First-principles data

transition-state theory on optB88-vdW//r²SCAN+rVV10 run on amorphous SiO2 with a methylated surface, used as a model of SiOCH, having 2.8 Si-CH3 and 1.4 OH per square nanometer, reaction O-H* + Si(nPr)Cl3 → O-Si(nPr)Cl2* + HCl (Si(nPr)Cl3 = trichloro(propyl)silane), 1.45 nm² supercell, gas pressure 10 Pa (remark: not checked against measurements; one patch of a glass that a learned potential made; the slab may have a lower form) finished: Arrhenius activation energy of desorption of the gaseous product (250 °C) = 0.29 eV, log10 of the rate constant of desorption of the gaseous product in s⁻¹ (250 °C) = 11.9
transition-state theory on rev-vdW-DF2//r²SCAN+rVV10 run on amorphous Si3N4 with 4.3 F and 4.3 NH per nm², reaction N-H* + HfCl4 → N-HfCl3* + HCl, 1.16 nm² cell, gas at 10 Pa (remark: not checked against measurements; its edge-sharing tetrahedra may be unusually reactive; one patch of a glass that a learned potential made; the slab has a lower form; with estimated vibrations) finished: Arrhenius activation energy of desorption of the gaseous product (250 °C) = 0.28 eV, log10 of the rate constant of desorption of the gaseous product in s⁻¹ (250 °C) = 12.1
transition-state theory on ωB97M-V//r²SCAN+rVV10 run on amorphous HfO2 with 6.7 OH/nm², reaction O-H* + Hf(MeCp)2Me(OMe) → O-Hf(MeCp)2Me* + MeOH (Hf(MeCp)2Me(OMe) = methoxo(methyl)bis(methylcyclopentadienyl)hafnium) at a full inhibitor layer of aniline (bound by aniline + OH* → C6H6N* + H2O; 4.2 per nm²), less one molecule per cell,, 1.19 nm² supercell, gas pressure 10 Pa (remark: not checked against measurements; a surface atom is drawn up, over an unknown barrier; one patch of a glass that a learned potential made; with estimated vibrations) finished: Arrhenius activation energy of desorption of the gaseous product (250 °C) = 0.35 eV, log10 of the rate constant of desorption of the gaseous product in s⁻¹ (250 °C) = 12.4
transition-state theory on ωB97M-V//r²SCAN+rVV10 run on hydroxylated m-ZrO2(-111) with 4.5 × 10¹⁴ bridging OH/cm², reaction C6H11O* + H2O → C6H12O + OH* at a full inhibitor layer of 3-hexyne (bound by hexyne + H* → C6H11*; 3.0 per nm²), 1.33 nm² supercell, gas pressure 10 Pa (remark: r2SCAN+rVV10 missed its lab check on layers' densities and losses) finished: Arrhenius activation energy of desorption of the gaseous product (250 °C) = 1.03 eV, log10 of the rate constant of desorption of the gaseous product in s⁻¹ (250 °C) = 8.5